Computed values

## B2 AlRu, -3% uniaxial deformation along [111], cell otherwise fixed
DFT (LDA) results
lowest optical phonon at the zone centre (negative if imaginary): 325.1 cm⁻¹

## Mo4S3Se3Te2 (P3m1, trigonal), +0.8% biaxial strain parallel to (0001)
PET-OMat-S+D3(BJ) (machine-learned potential) results
volume: 20.1 Å³/atom